Simulation summary

[r2SCAN] As dangling bond (backed by one As, one Ga and one In) with added F near the interface of Al2O3 on As-terminated In0.5Ga0.5As(001), d = 0.9 Å into In₀.₅Ga₀.₅As, interface 1: upper As-term. In₀.₅Ga₀.₅As(001)/Al₂O₃ (remark: one site in one model; the site was built around H, so may be tight; a lower structure may be missing; the passivant doesn't stay bonded at the defect; the defect moves or rebonds away from this site; not checked against measurements): E_b(F) at constant q = -1 (vs. free F atom, E_b > 0 means bound) = 5.40 eV, E_bind(F) (relative to the isolated atom, ε_F at the VBM of In₀.₅Ga₀.₅As, positive if exothermic) = 5.40 eV, F removal energy referenced to the free atom at E_F = (E_c + E_v)/2 of In₀.₅Ga₀.₅As (positive if bound) = 5.40 eV, E_b vs. free F atom (E_F = E_c of In₀.₅Ga₀.₅As, > 0 if bound) = 5.46 eV